Calculated properties

According to LDA, rhombohedral Cd2SeTe (R-3m) has an atomic volume of 24 Å^3/atom.
According to PBEsol, orthorhombic CrSi6Ti2 (C222) has an atomic volume of 13 Å^3/atom.
At the PBEsol level, hexagonal Co2FeNi (P-6m2) shows an atomic volume of 11 Å^3/atom.
According to LDA, monoclinic Al4As3Sb (Cm) ((010) biaxial strain, ε = +3%) has an atomic volume of 25 Å^3/atom.